Simulation summary

Within r²SCAN+rVV10, a neutral bismuth-site vacancy (V_{Bi}) (4-fold site) in Bi4Ni4Zr2Hf (Fmm2, orthorhombic) (supercell size: 33 atoms, reference: pure elements) is found to have a formation energy of 4.64 eV. Zirconium incorporated on the scandium sublattice (Zr_{Sc}) in In4Sc4Y5 (P-1, triclinic) (1-in-8 replacement) was studied in r2SCAN meta-GGA, where its substitution energy equals 0.26 eV. Within r2SCAN meta-GGA, neutral cobalt on the ruthenium site (Co_{Ru}) (next to 4 Al, 1 Co, 4 Nb and 5 Ru) in AlCoRuNb (P4mm, tetragonal) (48 atoms/cell) (remark: not the ground state) is found to have a D(E) averaged from about 0.4 eV below to about 0.4 eV above E_F of 0.475 states/eV per atom, a DOS spin polarization near E_F of 38.08 %, a net spin magnetic moment per cell of 15.09 μB and a largest on-site spin moment of 1.711 μB. A neutral tin-site vacancy (V_{Sn}) (site 2 of 3) in SnNiAuIn (P3m1, trigonal) (supercell size: 36 atoms, reference: pure elements) was studied in r2SCAN meta-GGA (remark: doubtful), where its formation energy equals 1.90 eV. As substituting for S (next to 5 Pb and 1 Sn) in Pb3Sn2S3Te2 (Cm) (1 in 9) was studied in r2SCAN meta-GGA (remark: doubtful), where its substitution energy equals 1.34 eV. Within GAM, a neutral Pd vacancy in PdNi3GeSi3 (Pm) (32-atom cell, from the pure elements) (remark: doubtful: it includes the strain energy of another functional's geometry) is found to have a formation energy of 2.66 eV. Within HISS, Zr2BN (Cmcm, orthorhombic) is found to have a computed band gap of 0.00 eV. A (001) slab of ZnSr2Ba2 (~13 Å thick, indexed on the ordered crystal's axes, outermost Sr replaced by La) was studied in HSE06 hybrid DFT, where its computed band gap equals 0.00 eV. A (100)-oriented surface of Au3BaSi (I4mm, tetragonal) (7.0 Å thick film) was studied in r2SCAN meta-GGA, where its E_surf equals 0.73 J/m². I substituting for Se (site 2 of 3) in Cd5Zn2Se3Te4 (R3m) (1 in 9) was studied in HSE06 hybrid DFT, where its computed HOMO-LUMO gap equals 0.000 eV. A neutral hafnium-site vacancy (V_{Hf}) (site 6 of 8) in Hf8CN5 (Cm, monoclinic) (28 atoms/cell) was studied in r2SCAN meta-GGA, where its D(E) averaged from about 0.4 eV below to about 0.4 eV above E_F equals 0.370 states/eV per atom. Within r²SCAN+D3(BJ), Zn substituting for In in InGa5S6 (P3m1) (1 in 4) is found to have a substitution energy of 0.87 eV.